Simulation summary

Q: What does rigid-ion Morse (force field) give for ordered Sr₀.₅Ca₀.₅SnO₃ (#123)?
A: The GH is 92.54 GPa, the Young's modulus E in the Hill approximation is 232.0 GPa, the c11 is 299.9 GPa, the c12 is 86.68 GPa, the c13 is 84.96 GPa and the c33 is 300.6 GPa.

Task: estimate the rigid-ion Morse (force field) result for ordered Mg₀.₂Zn₀.₈O (#166).
Answer: GH 110.9 GPa, Young's modulus E in the Hill approximation 277.6 GPa, c11 338.3 GPa, c12 113.3 GPa, c13 106.1 GPa and c33 345.6 GPa